DFT results

HSE06 gives MgAgSeI [No. 29] a computed smallest direct gap of 3.09 eV and a computed fundamental gap including spin–orbit effects of 2.89 eV.
HSE06+D3 predicts that ScSiTe$_3$ [No. 148] has a computed smallest direct gap of 1.60 eV, a computed fundamental gap including spin–orbit effects of 0.83 eV, a mass per unit volume of 5.36 g/cc and a signed distance to the hull of all other phases (positive above) of -52 meV atom⁻¹.
HSE06 predicts that CrZn$_3$N$_4$ [No. 31] has a computed smallest direct gap of 2.56 eV.
HSE06 predicts that Fe$_3$O$_7$As [No. 160] has a computed smallest direct gap of 3.91 eV.
HSE06 predicts that Ba3Ir2O9 [P63/mmc] has a computed smallest direct gap of 2.04 eV.
HSE06 predicts that MgLi$_2$B$_4$C$_4$ [No. 11] has a computed smallest direct gap of 1.38 eV.
HSE06 predicts that Ti$_3$AlNdPb$_2$SrO$_{12}$ [No. 15] (remark: 4f levels left out) has a computed smallest direct gap of 2.78 eV and a computed fundamental gap including spin–orbit effects of 2.76 eV.
HSE06 predicts that BiYBa$_2$O$_6$ [No. 148] has a computed smallest direct gap of 3.99 eV, a computed fundamental gap including spin–orbit effects of 4.03 eV, a mass per unit volume of 7.07 g/cc and a signed distance to the hull of all other phases (positive above) of -80 meV atom⁻¹.
HSE06 gives Al$_5$Y$_2$LaO$_{12}$ [No. 142] a computed smallest direct gap of 5.90 eV and a computed fundamental gap including spin–orbit effects of 5.87 eV.
HSE06 gives SnMgS$_3$ [No. 36] a computed smallest direct gap of 2.53 eV and a computed fundamental gap including spin–orbit effects of 2.52 eV.
As measured, BeTe (F-43m) has a smallest direct gap of 4.2 eV and a band gap of 2.8 eV (zinc blende, 300 K, indirect, optical reflection). HSE06 predicts that beryllium telluride [No. 216] has a computed smallest direct gap of 4.49 eV and a computed fundamental gap including spin–orbit effects of 2.40 eV.
r2SCANh gives Cs2Cd3OS3 [C2] a computed smallest direct gap of 2.84 eV, a mass per unit volume of 4.68 g/cc and a signed distance to the hull of all other phases (positive above) of 63 meV atom⁻¹.
HSE06 gives Mo$_4$Cu$_2$Sr$_3$O$_{16}$ [No. 2] a computed smallest direct gap of 2.64 eV, a mass per unit volume of 4.70 g/cc and a signed distance to the hull of all other phases (positive above) of 34 meV atom⁻¹.
HSE06 predicts that Pb$_2$Te$_3$ [No. 15] has a computed smallest direct gap of 0.83 eV.
HSE06 predicts that Bi$_2$Sr$_5$Te$_2$ [No. 146] has a computed smallest direct gap of 1.81 eV and a computed fundamental gap including spin–orbit effects of 1.33 eV.
HSE06 predicts that Al$_3$Ga$_3$Au$_4$Ag$_2$O$_{12}$ [No. 12] (no spin) has a computed smallest direct gap of 1.88 eV.